Calculated properties

With r2SCAN on HSE06 geometries, we obtain for a defect pair of a hafnium substitutional on indium and an indium vacancy defect (Hf(In)–Vac(In)) in InGaZnO4 in P2/m (Ga and Zn ordered in rows, charge -1, spin 1/2, on the In site with 6 O at a mean 2.19 Å and the In site with 6 O at a mean 2.19 Å, about C1 symmetry, nucleus: O with 1 Zn at 2.02 Å and 2 In at 2.23 Å, with the most spin) a ¹⁷O C_Q of -12.2 MHz and a spin density integrated over the atom's Voronoi cell of 0.796 electrons.
Calculations on interstitial H next to interstitial O in bixbyite In2O3 in Ia-3 (charge 0, spin 1/2, about C1 symmetry, nucleus: O with 4 In at 2.12 to 2.26 Å and 1 O at 2.42 Å, 2.42 Å from the atom with the most spin) with r2SCAN on HSE06 geometries (remark: this charge is never the stable one) yield a ¹⁷O C_Q of -1.39 MHz and a spin density integrated over the atom's Voronoi cell of 0.129 electrons.
Calculations on As on Si's site next to interstitial O in alpha-quartz SiO2 in P3221 (charge 0, spin 1/2, about C1 symmetry, nucleus: O with 1 As at 1.72 Å, part of the defect and with the most spin) with r2SCAN on HSE06 geometries yield a ¹⁷O C_Q of 11.0 MHz and a spin density integrated over the atom's Voronoi cell of 0.790 electrons.
With r2SCAN on HSE06 geometries, we obtain for a vacancy of O next to a vacancy of Zr in monoclinic ZrO2 in P21/c (charge -3, spin 1/2, on the O site with 3 Zr at a mean 2.09 Å, about C1 symmetry, nucleus: O with 2 Zr at 1.94 to 1.95 Å, 3.66 Å from the atom with the most spin) a ¹⁷O C_Q of 1.35 MHz and a spin density integrated over the atom's Voronoi cell of 0.022 electrons.
With PBEsol on HSE06 geometries, we obtain for a defect pair of a tin substitutional on hafnium and an oxygen vacancy defect (Sn(Hf)–Vac(O)) in monoclinic HfO2 in P2_1/c (charge +1, spin 1/2, on the O site with 3 Hf at a mean 2.08 Å, about C1 symmetry, nucleus: O with 3 Hf at 2.06 to 2.09 Å, 3.54 Å from the atom with the most spin) (remark: this charge is never the stable one; the sign means little, as η is near 1) a ¹⁷O C_Q of 0.89 MHz.
Calculations on an iron substitutional on titanium (Fe(Ti)) in anatase TiO2 in I4_1/amd (charge +1, spin 3/2, about D2d symmetry, nucleus: O with 3 Ti at 1.93 to 1.98 Å, 3.87 Å from the atom with the most spin, mean of 8 alike) with r2SCAN on HSE06 geometries (remark: a lower, rearranged state exists) yield a ¹⁷O C_Q of -1.00 MHz and a spin density integrated over the atom's Voronoi cell of 0.005 electrons.
Calculations on a vacancy of O in HfSiO4 in I41/amd (charge -1, spin 1/2, about Cs symmetry, nucleus: O with 1 Si at 1.69 Å and 2 Hf at 2.09 to 2.23 Å, 3.94 Å from the atom with the most spin, mean of 2 alike) with r2SCAN on HSE06 geometries (remark: this charge is never the stable one; the sign means little, as η is near 1) yield a ¹⁷O C_Q of 2.61 MHz.
Calculations on La on Hf's site in HfZrO4 in Pc (polar orthorhombic phase, Hf and Zr in alternate (001) planes, charge +2, spin 3/2, about C1 symmetry, nucleus: O with 2 Zr at 2.09 to 2.34 Å, 1 Hf at 2.20 Å and 1 O at 2.25 Å, 2.78 Å from the atom with the most spin) with r2SCAN on HSE06 geometries (remark: a lower, rearranged state exists; the defect's images may have set the spin's place) yield a ¹⁷O C_Q of -7.81 MHz and a spin density integrated over the atom's Voronoi cell of 0.489 electrons.
Calculations on a hydrogen interstitial (H(i)) in α-quartz GeO2 in P3_121 (charge 0, spin 1/2, about C1 symmetry, nucleus: O with 2 Ge at 1.74 to 1.82 Å, 1.82 Å from the atom with the most spin) with PBEsol on HSE06 geometries (remark: this charge is never the stable one; the sign means little, as η is near 1) yield a ¹⁷O C_Q of 6.38 MHz.
Calculations on Co on Zn's site in wurtzite ZnO in P63mc (charge 0, spin 3/2, about C3v symmetry, nucleus: O with 3 Zn at 1.97 Å and 1 Co at 1.99 Å, 1.99 Å from the atom with the most spin, mean of 4 alike) with r2SCAN on HSE06 geometries yield a ¹⁷O C_Q of 0.30 MHz and a spin density integrated over the atom's Voronoi cell of 0.074 electrons.
Calculations on Mg on Ga's site in β-Ga2O3 in C2/m (charge 0, spin 1/2, on the Ga site with 6 O at a mean 2.00 Å, about C1 symmetry, nucleus: O with 2 Ga at 1.92 to 2.09 Å and 1 Mg at 2.15 Å, with the most spin) with r2SCAN on HSE06 geometries yield a ¹⁷O C_Q of -10.8 MHz and a spin density integrated over the atom's Voronoi cell of 0.724 electrons.
With r2SCAN on HSE06 geometries, we obtain for a magnesium substitutional on aluminum (Mg(Al)) in sapphire (Al2O3) (charge 0, spin 1/2, about C1 symmetry, nucleus: O with 3 Al at 1.87 to 2.05 Å and 1 Mg at 2.34 Å, with the most spin) a ¹⁷O C_Q of -9.29 MHz and a spin density integrated over the atom's Voronoi cell of 0.575 electrons.
With r2SCAN on HSE06 geometries, we obtain for a magnesium substitutional on tin (Mg(Sn)) in cassiterite (SnO2) (charge -1, spin 1/2, about Cs symmetry, nucleus: O with 2 Sn at 2.01 to 2.02 Å and 1 Mg at 2.08 Å, 2.92 Å from the atom with the most spin, mean of 2 alike) a ¹⁷O C_Q of 4.84 MHz and a spin density integrated over the atom's Voronoi cell of 0.051 electrons.
With r2SCAN on HSE06 geometries, we obtain for a magnesium vacancy defect (Vac(Mg)) in rocksalt MgO (charge +2, spin 2, about D4h symmetry, nucleus: O with 6 Mg at 2.08 to 2.14 Å, 2.94 Å from the atom with the most spin, mean of 8 alike) (remark: HSE06, which gave the structure, may spread the hole too far) a ¹⁷O C_Q of -0.71 MHz and a spin density integrated over the atom's Voronoi cell of 0.038 electrons.
Calculations on an oxygen vacancy defect (Vac(O)) in ZrSiO4 in I4_1/amd (charge -1, spin 1/2, about Cs symmetry, nucleus: O with 1 Si at 1.61 Å and 2 Zr at 2.20 to 2.21 Å, 2.21 Å from the atom with the most spin, mean of 2 alike) with DFT-HSE06 (remark: the sign means little, as η is near 1) yield a ¹⁷O C_Q of -2.81 MHz and a η of 0.94.
Calculations on a defect pair of antisite oxygen on the nitrogen sublattice and a nitrogen vacancy defect (O(N)–Vac(N)) in sinoite (Si2N2O) (charge +1, spin 1/2, about C1 symmetry, nucleus: O with 2 Si at 1.62 to 1.65 Å, 3.94 Å from the atom with the most spin) with r2SCAN on HSE06 geometries (remark: this charge is never the stable one) yield a ¹⁷O C_Q of -5.32 MHz and a spin density integrated over the atom's Voronoi cell of 0.019 electrons.
With r2SCAN on HSE06 geometries, we obtain for B on C's site next to O on C's site in 4H-SiC in P63mc (4H polytype, charge 0, spin 1/2, on the hexagonal site of C and the quasi-cubic site of C, about Cs symmetry, nucleus: O with 3 Si at 1.81 to 1.88 Å, part of the defect, 2.63 Å from the atom with the most spin) a ¹⁷O C_Q of 6.22 MHz and a spin density integrated over the atom's Voronoi cell of 0.109 electrons.
With r2SCAN on HSE06 geometries, we obtain for a defect pair of an oxygen substitutional on nitrogen and a gallium vacancy defect (O(N)–Vac(Ga)) in hexagonal GaN (charge +1, spin 3/2, about Cs symmetry, nucleus: O with 3 Ga at 1.91 to 1.92 Å, part of the defect, 3.57 Å from the atom with the most spin) (remark: a state with opposed spins is lower; the ground state is unsure) a ¹⁷O C_Q of 4.87 MHz and a spin density integrated over the atom's Voronoi cell of 0.019 electrons.